2H-WS2 (P63/mmc), interstitial Pd by r2SCAN+rVV10 => nearest-neighbour distance dNN of Pd (neighbour: S), charge 0 2.20 Å
amorphous Ta2O5 with 4.7 OH per nm², HfCl4 adsorbed on a full inhibitor layer of acetic acid (bound by AcOH + OH* → C2H3O2* + H2O; 3.9 per nm²), 1.27 nm² cell by transition-state theory on optB88-vdW//r2SCAN+rVV10 (remark: not checked against measurements; one patch of a glass that a learned potential made; the slab has a lower form; with estimated vibrations) => Arrhenius activation energy of molecular desorption at 250 °C 1.82 eV, base-10 logarithm of the rate constant for desorption of the intact molecule in s⁻¹ at 150 °C -4.6, base-10 logarithm of the rate constant for desorption of the intact molecule in s⁻¹ at 250 °C -0.5, base-10 logarithm of the rate constant for desorption of the intact molecule in s⁻¹ at 350 °C 2.3
a-SiO₂ with an OH site density of 4.1 sites/nm², RuO4 adsorbed on a full inhibitor layer of butyltrihydroxysilane (bound by Si(nBu)(OH)3 + H* → SiC4H11O2* + H2O; 2.8 per nm²), less one molecule per cell,, 1.45 nm² surface unit cell by r2SCAN+rVV10 (remark: one patch of a glass that a learned potential made; the slab has a lower form) => closest O···H contact, O of the molecule to H of the surface 1.98 Å, precursor Ru height above the top non-hydrogen atom of the undisturbed layer -2.6 Å, Q_Bader(adsorbate) -0.05 e
gaseous LaCl3(OMe2)⁺, doublet, cation of: trichloro(dimethyl ether)lanthanum by ωB97X-D3(BJ) => ZPVE 2.309 eV
gas-phase ion-pair formation e⁻ + MeCN → CH2CN⁺ + H⁻ + e⁻, parent molecule: acetonitrile by CCSD(T)//ωB97X-D3(BJ) (remark: not checked against measurements) => thermodynamic threshold energy at 0 K 13.62 eV
a free-standing (001) film of 10 cation layers cut from rutile (P42/mnm) TiO2, 2×2 cell, with 8 H2O taken up on each face per 84 Å² cell by r2SCAN+rVV10 (remark: not checked against measurements) => cation-plane spacing d(1–2), numbered from the outermost plane, mean of top and bottom 1.426 Å, cation-plane spacing d(2–3), numbered from the outermost plane, mean of top and bottom 1.525 Å, cation-plane spacing d(3–4), numbered from the outermost plane, mean of top and bottom 1.435 Å, cation-plane spacing d(4–5), numbered from the outermost plane, mean of top and bottom 1.514 Å, cation-plane spacing d(5–6), numbered from the outermost plane, mean of top and bottom 1.438 Å
ordered Hf₀.₅Zr₀.₅O₂ (Pc), silicon–hydrogen defect pair (Si_Hf–Hᵢ), ordered alloy, lowest-energy configuration for each charge state by DD-r2SCAN (remark: not checked against measurements) => relaxation volume ΔV_rel of the -1 charge state, Fermi energy at the valence band edge 7.5 Å³, relaxation volume for q = -1, EF at the CBM 5.3 Å³, gradient of formation energy against tensile biaxial strain, (001) plane, charge -1, p-type limit (EF at VBM) -171 meV/%, dE_f/dε (uniaxial stress ∥ [100], tensile ε > 0, q = -1, EF = E_VBM) -34 meV/%
3.0×10²¹ cm⁻³ In-doped SiC (polytype 4H, P63mc, C-site dopant fraction 6.25%), r2SCAN cell dimensions of the dopant-free crystal, periodic neutral dopants, h site 4-fold coordinated by Si, local point group 3m, spin-orbit effects excluded by LAK on r2SCAN geometries (remark: not checked against measurements; another form is close in energy, and other methods may prefer it) => ΔE on doping, lowest split VBM level (majority spin) -0.298 eV, spectral weight of the lowest majority-spin VBM-derived level 71 %, doping-induced energy shift of the second-lowest VBM sublevel, majority spin 3.826 eV, majority-spin spectral weight of the second-lowest level of the split valence band edge 9 %